First-principles data

At the HSE06 level, an iridium substitutional on silicon in 4H-SiC (4H polytype, charge -2, spin 3/2, on the hexagonal site of Si, about C3v symmetry, nucleus: C with 4 Si at 1.87 to 1.90 Å, 4.8 Å from the atom with the most spin, mean of 3 alike) shows a ¹³C isotropic hyperfine parameter a_iso of 3.92 MHz, a dipolar ¹³C hyperfine coupling constant T (A∥ = a_iso + 2T) of 0.37 MHz, a Voronoi atomic spin population ρ of 0.010 electrons, an atomic s spin population ρ_s (PAW sphere) of 0.002 electrons and a net p-electron spin within the atom's projector augmented-wave sphere of 0.004 electrons.